DFT results

* anation of [Ga(H2O)6]³⁺ by C4H4NO2⁻ in aqueous medium to yield [Ga(C4H5NO2)(OH)(H2O)4]²⁺ and H2O, ligand, in any protonation state: succinimidate: PBE0-D3(BJ)/SMD//B3LYP-D4 with no outer waters (remark: the same calculation in ωB97M-V/SMD missed its lab check; the method's mean absolute error on like measurements is 8.8 log units) log10 of the complex formation constant at 25 °C 15.7
* reaction [Cu(H2O)4]⁺ + Br⁻ ⇌ [CuBr(H2O)3] + H2O in aqueous solution: ωB97M-V/SMD//B3LYP-D4 with 12 explicit outer waters (remark: this method missed its lab check; the method's mean absolute error on like measurements is 1.8 log units) log10 of the complex formation constant at 25 °C 4.2, standard Gibbs free energy of reaction at 25 °C -23.9 kJ/mol
* binding of F⁻ to [TiF3(H2O)3] in water to give [TiF4(H2O)2]⁻ and H2O: ωB97M-V/SMD//B3LYP-D4 with no outer waters (remark: this method missed its lab check; the method's mean absolute error on like measurements is 8.1 log units) log10 of the complex formation constant at 25 °C 14.1, standard Gibbs free energy of reaction at 25 °C -80.3 kJ/mol
* complexation equilibrium [Co(C2H4NO2)(H2O)4]⁺ + C2H4NO2⁻ ⇄ [Co(C2H4NO2)2(H2O)2] + 2 H2O in water, ligand, in any protonation state: glycinate: PBE0-D3(BJ)/SMD//B3LYP-D4 with 12 explicit outer waters (remark: the same calculation in ωB97M-V/SMD missed its lab check; the method's mean absolute error on like measurements is 2.2 log units) log10 of the complex formation constant at 25 °C 6.0
* reaction [FeCl2(H2O)4]⁺ + Cl⁻ ⇌ [FeCl3(H2O)3] + H2O in aqueous solution: ωB97M-V/SMD//B3LYP-D4 with 12 explicit outer waters (remark: this method missed its lab check; the method's mean absolute error on like measurements is 1.8 log units) log10 of the complex formation constant at 25 °C 2.1, standard Gibbs free energy of reaction at 25 °C -12.0 kJ/mol
* the aqueous equilibrium [ZrCl5(H2O)]⁻ + Cl⁻ ⇌ [ZrCl6]²⁻ + H2O: r²SCAN-D4/SMD//B3LYP-D4 with no outer waters (remark: the same calculation in ωB97M-V/SMD missed its lab check; the method's mean absolute error on like measurements is 8.8 log units) log10 of the complex formation constant at 25 °C 4.5
* anation of [Ru(H2O)6]³⁺ by NO3⁻ in aqueous medium to yield [Ru(NO3)(H2O)5]²⁺ and H2O, ligand, in any protonation state: nitrate: ωB97M-V/C-PCM//B3LYP-D4 with no outer waters (remark: the same calculation in ωB97M-V/SMD missed its lab check) log10 of the complex formation constant at 25 °C 12.5
* formation of [BiF5]²⁻ from [BiF4(H2O)]⁻ and F⁻ with loss of H2O in aqueous solution: PBE0-D3(BJ)/SMD//B3LYP-D4 with 12 explicit outer waters (remark: the same calculation in ωB97M-V/SMD missed its lab check; the method's mean absolute error on like measurements is 2.2 log units) log10 of the complex formation constant at 25 °C -0.4